| formula | space group | case | theory | remark | phonon frequency at 50% cumulative lattice thermal conductivity [THz] | phonon mean free path Λ corresponding to a normalized cumulative thermal conductivity of 50% [nm] |
|---|---|---|---|---|---|---|
| MgO | Fm-3m | Y on Mg's site, charge +1, no free-carrier scattering, 1e20 defects/cm³, 300 K, relaxation-time approximation | PBEsol (partly with r²SCAN force constants) + T-matrix and Boltzmann transport | the same calculation in r2SCAN missed its lab check on dopants that give free carriers; the defect's scattering is probably a little low | 6.1 | 25 |
| elemental silicon | - | K at an interstitial site, charge +1, no free-carrier scattering, 1e20 defects/cm³, 300 K, relaxation-time approximation | r²SCAN + T-matrix and Boltzmann transport | this method missed its lab check on dopants that give free carriers | 1.5 | 1700 |
| zincblende aluminum monophosphide | - | S substitutional on P, charge +1, no free-carrier scattering, 1e20 defects/cm³, 300 K, relaxation-time approximation | PBEsol (partly with r²SCAN force constants) + T-matrix and Boltzmann transport | the same calculation in r2SCAN missed its lab check on dopants that give free carriers; the defect's scattering is probably a little low | 2.6 | 310 |
| zinc-blende GeSi | F-43m | Pb on Si's site, ordered model, neutral, 1e20 defects/cm³, 300 K, relaxation-time approximation | r²SCAN + T-matrix and Boltzmann transport | this method missed its lab check; the real, disordered material conducts heat much less well | 2.6 | 110 |
| monoclinic zirconium(IV) oxide | - | vacancy on O's site, threefold O site, charge +2, no free-carrier scattering, 1e20 defects/cm³, 300 K, relaxation-time approximation | PBEsol (partly with r²SCAN force constants) + T-matrix and Boltzmann transport | the same calculation in r2SCAN missed its lab check on dopants that give free carriers; the defect's scattering is probably a little low; the host's anharmonic force constants fit less well than usual; a lower structure may have been missed; this charge state may not be the stable one | 2.6 | 26 |
| aluminium arsenide | - | B substitutional on As, charge -2, no free-carrier scattering, 1e20 defects/cm³, 300 K, relaxation-time approximation | PBEsol (partly with r²SCAN force constants) + T-matrix and Boltzmann transport | the same calculation in r2SCAN missed its lab check on dopants that give free carriers; the defect's scattering is probably a little low | 1.6 | 440 |
| gallium monoarsenide | - | Si substitutional on As, charge -1, no free-carrier scattering, 1e20 defects/cm³, 300 K, relaxation-time approximation | PBEsol (partly with r²SCAN force constants) + T-matrix and Boltzmann transport | the same calculation in r2SCAN missed its lab check on dopants that give free carriers; the defect's scattering is probably a little low | 1.5 | 240 |
| 4H-carborundum | - | Hf substitutional on C, 4H polytype, hexagonal (h) C site, neutral, Hf relaxed off the site, like an interstitial beside a vacancy, 1e20 defects/cm³, 300 K, relaxation-time approximation | r²SCAN + T-matrix and Boltzmann transport | this method missed its lab check | 3.9 | 160 |
| alpha-gallium sesquioxide | - | Sb substitutional on Ga, neutral, 1e20 defects/cm³, 300 K, relaxation-time approximation | PBEsol (partly with r²SCAN force constants) + T-matrix and Boltzmann transport | the same calculation in r2SCAN missed its lab check | 2.4 | 58 |
| gallium monophosphide | - | H at an interstitial site, charge -1, no free-carrier scattering, 1e20 defects/cm³, 300 K, relaxation-time approximation | r²SCAN + T-matrix and Boltzmann transport | this method missed its lab check on dopants that give free carriers; the defect's scattering is probably a little low; may not be converged in the phonon mesh | 1.4 | 510 |
| indium monophosphide | - | Er substitutional on In, neutral, 1e20 defects/cm³, 300 K, relaxation-time approximation | PBEsol (partly with r²SCAN force constants) + T-matrix and Boltzmann transport | the same calculation in r2SCAN missed its lab check | 1.1 | 200 |
| diamond (carbon) | - | Ti at an interstitial site, neutral, 1e20 defects/cm³, 300 K, relaxation-time approximation | HSE06 (partly with r²SCAN force constants) + T-matrix and Boltzmann transport | the same calculation in r2SCAN missed its lab check; from a small supercell, whose images affect the defect strongly | 3.8 | 2800 |